{"formula": "clean GaN(0001̄)-(2×2) surface with Ga adatoms", "case": "reaction Al(CH3)3(g) → Al(CH3)2* + CH3* (dissociative adsorption; Al(CH3)2 goes to the N rest atom and CH3 to the Ga adatom) at an adatom and the nearest rest atom (bare Ga and bare N), surface cell area 1.05 nm²", "xc": "RPBE//r²SCAN+rVV10", "remark": "not checked against measurements", "pre-reaction adsorption energy, negative when bound [eV]": -1.21, "reaction energy with the separated reactants as the zero of energy, to the product [eV]": -2.51}
{"formula": "α-cristobalite SiO2(101) with 4.9 single silanols per nm²", "case": "etch step (*O)SiF3 + SF4(g) → *OSF3 + SiF4(g) (SF4 breaking the last Si-O back bond; once the site has reacted with 2 HF), 1.63 nm² cell", "xc": "rev-vdW-DF2//r²SCAN+rVV10", "remark": "not checked against measurements", "initial-state adsorption energy Ead (negative for binding) [eV]": -0.47, "ΣE(isolated products) − ΣE(isolated reactants) [eV]": 0.13, "energy of the separated products relative to the separated reactants for the best site found [eV]": -0.28, "reaction energy ΔEr (free reactants to adsorbed products, desorption excluded) [eV]": -0.06}
{"formula": "fluorinated α-Al₂O₃ (0001) surface with an F coverage of 15.3 nm⁻²", "case": "ligand transfer F* + CCl4 → Cl* + CFCl3, which hands Cl to a top Al atom (originally bonded to 3 O and 3 F), surface unit cell of 1.37 nm²", "xc": "RPBE//r²SCAN+rVV10", "remark": "not checked against measurements", "binding energy of the reactant on the surface before reaction (negative if bound) [eV]": 0.18, "ΔE (separated reactants → separated products, most stable surface structure found) [eV]": 1.08}
{"formula": "Si₀.₅Ge₀.₅(100)(2×1) with one F per dimer atom", "case": "etch step (*Ge)2(*SiF)GeF + HF(g) → (*Ge)(*SiF)GeF2 + *GeH (HF breaking the Ge-Ge back bond), surface unit cell of 1.22 nm²", "xc": "HSE06-D3(BJ)//r²SCAN+rVV10", "remark": "not checked against measurements; one random arrangement of the alloy", "binding energy of the reactant on the surface before reaction (negative if bound) [eV]": -0.47, "reaction energy with the separated reactants as the zero of energy [eV]": 0.30}